formula	symmetry	system	method	calculated energy band gap [eV]
Sn3CoSb3	P1	-	r2SCAN+rVV10	0.0
RuSi2As4	Pbca	non-spin-polarized	r2SCAN+rVV10	1.0
Au2Si3Bi	Cmcm	non-spin-polarized	r2SCAN meta-GGA	0.0
Zr2N2Te	P63/mmc	-	HSE06 hybrid DFT	0.0
Fe2CuGeC2O4F12	Pmna	-	HSE06 hybrid DFT	4.7
MnTc3C	Pm-3m	-	r2SCAN meta-GGA	0.0
LiK2RbGe3Si	P212121	-	HSE06 hybrid DFT	1.8
Mo9Si	P21/c	-	r2SCAN meta-GGA	0.0